Formula & Case & Theory & Remark & Result \\
\hline
hydroxylated monoclinic ZrO$_2$(-111) surface bearing 4.5 bridging OH per nm² & reaction O-Zr(OMe)3* + H2O → O-Zr(OH)(OMe)2* + MeOH (co-reactant's ligand exchange; following O-H* + Zr(OMe)4 → O-Zr(OMe)3* + MeOH; the grafted Zr is bonded to two O of the surface), in-plane supercell area of 1.33 nm² & r2SCAN+rVV10 & - & calculated thin-slab band gap including surface states before the reaction 4.44 eV; calculated energy gap of the thin slab including surface states at the reaction's saddle point 4.43 eV; calculated thin-slab band gap with surface states for the product surface after any gaseous product has desorbed 4.44 eV \\
N_O-F complex near the a-SiO$_2$/a-InGaZnO$_4$ interface & distance from interface 1 into the amorphous InGaZnO$_4$: 1.3 Å & HSE06 hybrid DFT & one site in one model; a metastable level; the glass itself may hold the carrier; its depth differs with its charge; this method missed its lab check & ε(-1/-2) − E$_{VBM}$, a-InGaZnO$_4$ 2.46 eV \\
a-InGaZnO$_4$ (6.9 OH/nm²) & band of the Si-H stretch of SiH2 bonded to N and O (the higher in wavenumber of 2 such; one mode per cell) at the reacting site before the step O-H* + O-SiH2(NHtBu)* → (O)2SiH2* + tBuNH2 (earlier: SiH2(NHtBu)2 binds at O-H and loses NHtBu as tBuNH2), in-plane cell area of 1.2 nm² & DFT (PBEsol) & not checked against measurements; one small patch, and a learned potential made the glass; rough, from few k-points & IR intensity per cell summed over both in-plane directions 53 km/mol \\
added oxygen atom in amorphous Ti$_{38}$B$_{25}$N$_{37}$ & avg. over cells, w/o ZPE & r2SCAN meta-GGA & not checked against measurements; a cell of the glass isn't fully settled; a most stable site has a host atom moved to another place, and a lower one may have been missed; a site's energy may be too low, if the glass itself settled; a learned potential made the glass & energy change per atom on dissolving from triplet O$_2$ gas into the most stable site -4.69 eV \\
amorphous oxide with a metal composition of In:Ga:Zn = 1:1:2 & Zn atom (bonded to 4 O; 2.44 Å from the defect) at interstitial H (charge +1; as a hydroxyl; nearest metals Zn at 2.4 Å, Zn at 2.6 Å, Ga at 2.6 Å, In at 2.8 Å and Ga at 2.8 Å) & r2SCAN meta-GGA & not checked against measurements; a learned potential made the glass; without the cell's charged background, about 0.2 eV higher per unit of positive charge; with the core hole its sign may differ & initial-state chemical shift of the Zn 1s binding energy from its mean in the defect-free film 0.54 eV; defect-induced initial-state shift in the Zn 1s binding energy of the same atom 0.52 eV \\
Ge(110) with a single hydrogen atom chemisorbed on each first-layer germanium atom & etch step (*Ge)(*GeH)2GeCl + H2O(g) → (*Ge)(*GeH)GeCl(OH) + *GeH2 (H2O breaking the Ge-Ge chain bond), simulation cell of 1.36 nm² & r2SCAN+rVV10 & - & Δμ$_z$ per cell (TS − initial surface, z pointing out of the surface) 0.21 e Å; transition-state Hirshfeld charge of the reacting oxygen atom -0.19 e; transition-state Hirshfeld charge of the reacting hydrogen atom 0.03 e; change in outward dipole moment per cell from the initial surface to the adsorbed products 0.08 e Å \\
an O vacancy with added N near the interface of SiO2 on the polar faces of 4H-SiC & 0.7 Å into the amorphous SiO2 from interface 2, the C face, (000-1), of 4H-SiC against SiO2 & HSE06 hybrid DFT & one site in one model; shallow levels aren't counted & equilibrium charge state for E$_F$ = E$_{VBM}$ of 4H-SiC 1 e; equilibrium defect charge with E$_F$ aligned to the bottom of the conduction band of 4H-SiC -1 e \\
hydroxylated α-cristobalite SiO$_2$(101) (single silanols, 4.9 OH/nm²) & Pd atom (in a molecule with no bond to the surface; bonded to 4 O) of intact adsorbed Pd(acac)2, 0.61 nm⁻² coverage & PBEsol ΔSCF on r2SCAN+rVV10 geometries & not checked against measurements; less sure for a transition metal in a compound & core-level Pd 3d5/2 binding-energy shift (relative to Pd bonded to 4 O in gaseous Pd(acac)2) 0.67 eV \\